At the PET-MAD-S 1.6+D3(BJ) (machine-learned potential) level, AlInGa4SeS5 (space group Cm) shows a VRH shear modulus G of 19.84 GPa, an E_VRH of 50.18 GPa, a highest Γ-point phonon frequency of the simulation cell of 435.1 cm^-1, an alloy formation enthalpy from the Cm parent compounds In2Ga4SeS5 and Al2Ga4SeS5 of 0.417 meV per atom and a Hill-averaged Poisson ratio of 0.265.